[r²SCAN] YFe2Al [Pmma]: bulk modulus B = 90 GPa
[r²SCAN+U] Cr2SiO6 [Pnnm]: Cr 3d orbital occupancy per atom = 3.9, band center ε_3d − EF of occupied Cr states = -3.32 eV, Si 3p orbital occupancy per atom = 0.8, band center ε_3p − EF of occupied Si states = -6.00 eV, O 2p orbital occupancy per atom = 4.9, band center ε_2p − EF of occupied O states = -3.96 eV